Calculations on Ni3PtAu2Cu9 (Cm) with hybrid DFT (HSE06) yield a N(E) within ~0.4 eV of EF of 0.251 states/eV per atom, a DOS spin polarization near EF of -6.96 % and a highest spin moment of any atom of 0.950 Bohr magnetons. Calculations on Nb7Co6 (R-3m) with mTASK yield a N(E) within ~0.4 eV of EF of 0.947 states/eV per atom. With DFT (r2SCAN), we obtain for LaMn2Si2C (P4/mmm) (ferromagnetic (100) sheets with alternating magnetization) a N(E) within ~0.4 eV of EF of 0.492 states/eV per atom and a highest spin moment of any atom of 2.271 Bohr magnetons. With OFR2, we obtain for Al3B5N5As3 (P3m1) a N(E) within ~0.4 eV of EF of 0.283 states/eV per atom. With hybrid DFT (HSE06), we obtain for Pd8InSn2 (C2/m) a N(E) within ~0.4 eV of EF of 0.330 states/eV per atom. With DFT (LDA), we obtain for W2Co2Ni3 (Cmmm) (120° spin spiral) a N(E) within ~0.4 eV of EF of 1.421 states/eV per atom, a highest spin moment of any atom of 0.273 Bohr magnetons and a total energy relative to the calculation initialised with parallel magnetic moments of 61.71 meV per Co atom. With DFT (r2SCAN), we obtain for NbW3Se7Te (P3m1) a N(E) within ~0.4 eV of EF of 0.258 states/eV per atom. With DFT (r2SCAN), we obtain for TaCoTe5 (Cmcm) a N(E) within ~0.4 eV of EF of 0.480 states/eV per atom. With hybrid DFT (HSE06), we obtain for Pt10SnPb (Pmmm) a N(E) within ~0.4 eV of EF of 0.586 states/eV per atom. Calculations on Zr2RuSi3 (P63/mmc) with DFT (PBEsol) yield a N(E) within ~0.4 eV of EF of 0.564 states/eV per atom. Calculations on RuCrSb2 (Pmc21) (spins 90° spiral) with AM05 yield a N(E) within ~0.4 eV of EF of 0.678 states/eV per atom and a highest spin moment of any atom of 2.501 Bohr magnetons. Calculations on InGa6Sb5As2 (R3m) (biaxial ε∥ = -3%, (0001) plane) with DFT (PBEsol) yield a N(E) within ~0.4 eV of EF of 0.047 states/eV per atom, a strain energy of 20.46 meV/atom and an average in-plane normal stress (+ tensile, − compressive) of -4.048 GPa.